Computed values

hybrid DFT (HSE06) gives low-density amorphous InGaZnO4 (mass density 5.24 g/cm³) containing an O_i defect (at a site where it rests at charge 0 as a peroxide ion, with O bonded to Ga at 1.93 Å, Zn at 2.25 Å, In at 2.48 Å, and O bonded to Zn at 2.11 Å, In at 2.15 Å, Zn at 2.38 Å, Fermi level at the conduction band minimum, against ½O2) (remark: a learned potential made the glass; not checked against measurements, and a related check on crystals missed; one site in one model) a formation energy (charge 0) of 0.74 eV and a formation energy (charge -2) of -1.59 eV.